First-principles data

According to optB88-vdW//r²SCAN+rVV10, the reaction [C12H28NSi]* + Hf(NMe2)4 → NMe2* + [C12H28NSi]Hf(NMe2)3* (Hf(NMe2)4 = tetrakis(dimethylamido)hafnium) at a full inhibitor layer of (dimethylamino)dimethyl(octyl)silane (bound by SiMe2(nOct)(NMe2) → SiC12H28N* + ½ H2; 1.3 per nm²) on clean copper (111) surface (1.48 nm² surface unit cell) (remark: not checked against measurements; an unconfirmed saddle) has an apparent activation energy relative to the separated reactants of 0.78 eV and an Ea from the adsorbed state of 1.78 eV.
At the optB88-vdW//r²SCAN+rVV10 level, the reaction Mo(CO)6 → Mo(CO)5* + CO* at a full inhibitor layer of butanethiol (bound by BuSH → C4H9S* + ½ H2; 5.9 per nm²) on bare Mo(110) (1.54 nm² cell) (remark: not checked against measurements; a higher saddle may lie on the way; the inhibitors move aside, over an unknown barrier; the top may be a constrained point on the way into the layer) shows an apparent activation energy relative to the separated reactants of 1.97 eV and a TS energy on the inhibited surface relative to that on the uninhibited surface, each at its best site of 6.28 eV.